Computed values

With DFT (PBEsol), we obtain for a P_As⁰ center (site 3 of 4) in ordered AlP0.2As0.8 in R3m (40-atom cell) an average outward displacement of the defect's nearest neighbors of -0.057 Å and a max. displacement of host atoms of 0.071 Å. Calculations on a Si_Bi⁰ center in eulytine (bismuth orthosilicate) (38-atom cell) with DFT (PBEsol) yield an average outward displacement of the defect's nearest neighbors of -0.136 Å and a max. displacement of host atoms of 0.208 Å. With DFT (PBEsol), we obtain for a neutral Br-on-Cl antisite (site 2 of 2) in Cs5Cl3Br2 in Cmmm (30-atom cell) an average outward displacement of the defect's nearest neighbors of 0.039 Å and a max. displacement of host atoms of 0.053 Å. With DFT (PBE), we obtain for a neutral Zn vacancy (site 5 of 6) in Zn6SSe3Te2 in P3m1 (36-atom cell) an average outward displacement of the defect's nearest neighbors of 0.098 Å and a max. displacement of host atoms of 0.190 Å. Calculations on a neutral Cs vacancy in Cs2AgInBr6 in I4/mmm (30-atom cell) with DFT (PBE) yield an average outward displacement of the defect's nearest neighbors of 0.073 Å and a max. displacement of host atoms of 0.129 Å. With DFT (r2SCAN), we obtain for a Pt_Ge⁰ center (site 2 of 3) in ordered PtGe0.375Si0.625 in Cm (32-atom cell) an average outward displacement of the defect's nearest neighbors of 0.033 Å and a max. displacement of host atoms of 0.298 Å. With DFT (PBEsol), we obtain for a Hf_Zr⁰ center in ordered Zr0.5Hf0.5O2 in P-4m2 (48-atom cell) an average outward displacement of the defect's nearest neighbors of -0.016 Å and a max. displacement of host atoms of 0.017 Å. With rev-vdW-DF2, we obtain for a Va_Pb⁰ center in ZnSnPbSe3 in P3m1 (24-atom cell) (remark: doubtful: the cells may differ in a second way, such as a distortion that only some of them made, so their differences needn't come from the stated change) an average outward displacement of the defect's nearest neighbors of 0.095 Å and a max. displacement of host atoms of 0.747 Å. Calculations on a neutral Hf vacancy in HfZrS4 in P-3m1 (under +1.5% of biaxial strain in the (0001) plane, 24-atom cell) with PBE+D3(BJ) yield an average outward displacement of the defect's nearest neighbors of -0.273 Å and a max. displacement of host atoms of 1.730 Å. With DFT (PBE), we obtain for a Va_Si⁰ center in TaSiC2 in P3m1 (36-atom cell) an average outward displacement of the defect's nearest neighbors of 0.402 Å and a max. displacement of host atoms of 0.421 Å. Calculations on a Va_Hf⁰ center in ordered Hf0.5Ti0.5Si2 in F222 (36-atom cell) with DFT (PBE) yield an average outward displacement of the defect's nearest neighbors of -0.093 Å and a max. displacement of host atoms of 0.220 Å. Calculations on a Va_N⁰ center (site 2 of 2) in TaHfN2 in Amm2 (36-atom cell) with DFT (PBEsol) yield an average outward displacement of the defect's nearest neighbors of -0.001 Å and a max. displacement of host atoms of 0.044 Å. With PBE+D3(BJ), we obtain for a Va_S⁰ center (site 6 of 7) in ordered SnS1.75Se0.25 in Pm (24-atom cell) an average outward displacement of the defect's nearest neighbors of 0.008 Å and a max. displacement of host atoms of 0.682 Å. With DFT (PBEsol), we obtain for a Va_Al⁰ center in aluminum antimonide in P3m1 (under -0.75% of biaxial strain in the (0001) plane, 36-atom cell) an average outward displacement of the defect's nearest neighbors of -0.320 Å and a max. displacement of host atoms of 0.404 Å. Calculations on a Va_P⁰ center in GaIn3PAs3 in R3m (32-atom cell) with DFT (PBEsol) yield an average outward displacement of the defect's nearest neighbors of -0.159 Å and a max. displacement of host atoms of 0.996 Å. With DFT (r2SCAN), we obtain for a Va_N⁰ center (site 1 of 2) in AlIn5N2Sb4 in Pm (24-atom cell) an average outward displacement of the defect's nearest neighbors of -0.089 Å and a max. displacement of host atoms of 0.354 Å. With DFT (PBEsol), we obtain for a Va_Hg⁰ center (site 1 of 2) in ZnHg2Mg2Te5 in Cm (30-atom cell) an average outward displacement of the defect's nearest neighbors of -0.330 Å and a max. displacement of host atoms of 0.407 Å. With DFT (r2SCAN), we obtain for a neutral W vacancy (next to 4 Mo and 4 W) in W4Mo3 in I4/mmm (35-atom cell) an average outward displacement of the defect's nearest neighbors of -0.021 Å and a max. displacement of host atoms of 0.025 Å. Calculations on a Zr_Ti⁰ center (site 1 of 2) in ordered Zr0.25Ti0.75Si2 in Cm (24-atom cell) with DFT (PBEsol) yield an average outward displacement of the defect's nearest neighbors of 0.051 Å and a max. displacement of host atoms of 0.066 Å. Calculations on a Va_Sn⁰ center in SnGe3Se3Te in Pm (32-atom cell) with rVV10 yield an average outward displacement of the defect's nearest neighbors of -0.034 Å and a max. displacement of host atoms of 0.309 Å. Calculations on a Va_Ru⁰ center (next to 8 Ru and 6 Si) in Ru5Si3 in Pbam (32-atom cell) with DFT (r2SCAN) yield an average outward displacement of the defect's nearest neighbors of -0.008 Å and a max. displacement of host atoms of 0.178 Å. Calculations on a Va_Al⁰ center (site 2 of 3) in Al5W in P6322 (36-atom cell) with DFT (PBEsol) yield an average outward displacement of the defect's nearest neighbors of -0.043 Å and a max. displacement of host atoms of 0.133 Å. With DFT (r2SCAN), we obtain for a Va_Cu⁰ center in Cu3TeS3Cl in R3m (32-atom cell) an average outward displacement of the defect's nearest neighbors of 0.022 Å and a max. displacement of host atoms of 0.111 Å. Calculations on a Va_O⁰ center (site 1 of 2) in NbTaLi2O6 in R3 (40-atom cell) with DFT (PBE) yield an average outward displacement of the defect's nearest neighbors of 0.062 Å and a max. displacement of host atoms of 0.147 Å. With DFT (PBEsol), we obtain for a Ti_Ta⁰ center in Ru2TaTi in P4/mmm (32-atom cell) an average outward displacement of the defect's nearest neighbors of -0.015 Å and a max. displacement of host atoms of 0.044 Å. Calculations on a Se_Mg⁰ center in Zn3MgS2Se2 in Amm2 (32-atom cell) with DFT (PBEsol) yield an average outward displacement of the defect's nearest neighbors of 0.077 Å and a max. displacement of host atoms of 0.198 Å. Calculations on a Va_Zn⁰ center in B3 zinc oxide (32-atom cell) with DFT (PBEsol) yield an average outward displacement of the defect's nearest neighbors of 0.182 Å and a max. displacement of host atoms of 0.182 Å. Calculations on a Va_Ba⁰ center in SnZrBa2O6 in Fm-3m (40-atom cell) with DFT (PBE) yield an average outward displacement of the defect's nearest neighbors of 0.095 Å and a max. displacement of host atoms of 0.095 Å. Calculations on a Ga_In⁰ center in AlGaInAs3 in Imm2 (30-atom cell) with DFT (PBE) yield an average outward displacement of the defect's nearest neighbors of -0.125 Å and a max. displacement of host atoms of 0.129 Å. Calculations on a neutral Ge vacancy (site 1 of 4) in GeSi2 in Cm (36-atom cell) with DFT (PBE) yield an average outward displacement of the defect's nearest neighbors of -0.192 Å and a max. displacement of host atoms of 0.293 Å. Calculations on a Va_V⁰ center in VGe3 in Pm-3n (32-atom cell) with DFT (PBEsol) yield an average outward displacement of the defect's nearest neighbors of 0.005 Å and a max. displacement of host atoms of 0.013 Å. With DFT (PBE), we obtain for a Va_Ta⁰ center in TaHfC2 in R-3m (32-atom cell) an average outward displacement of the defect's nearest neighbors of 0.062 Å and a max. displacement of host atoms of 0.069 Å.